Computed values

Q: What does r2SCAN meta-GGA give for the (110) surface of GeSiS4 (I-4)?
A: The surface energy is 0.54 J m-2.

Task: estimate the r2SCAN meta-GGA result for the orthorhombic CdTi2O5 (023) surface (Cmcm, #63).
Answer: surface energy 0.77 J m-2

Task: estimate the r2SCAN meta-GGA result for the (11-3) surface of SrCaLaBiO6 (Pc).
Answer: surface energy 1.07 J m-2

Q: What does r2SCAN meta-GGA give for the (102) surface of Ti2GaSi3 (Amm2)?
A: The surface energy is 1.77 J m-2.